First-principles data

formula  space group  theory  mean distance from Al to its 9 nearest neighbours [Å]
Sc4Li2Al3Ga  Amm2  r2SCAN meta-GGA  2.849